1. (100)-oriented MgCoO2 surface (Pmn2_1), t_film = 9.8 Å: PBE+U (remark: not the ground state) magnetization M 0.75 μB/atom